Task: estimate the MACE-MPA-0 (machine-learned potential) result for Zn$_2$SrSb$_2$ (11$\bar{2}$0) (P$\bar{3}$m1) (thickness t = 4.5 Å).
Answer: surface energy per unit area 0.42 J m⁻²